DFT results

Within r2SCAN+rVV10, the reaction HfCl4 → HfCl3* + Cl* at a full inhibitor layer of (dimethylamino)trimethylsilane (bound by SiMe3(NMe2) → SiC3H9* + C2H6N*; 1.1 per nm²), less one molecule per cell, on Ru(0001) surface covered by a quarter monolayer of oxygen on hcp sites in a (2×2) pattern (1.76 nm² of surface per supercell) is found to have a Hf–Cl distance between the reacting atoms in the transition state of 3.77 Å, a Hf–O distance between the reacting atoms in the transition state of 2.02 Å and a Cl–Ru distance between the reacting atoms in the transition state of 3.43 Å.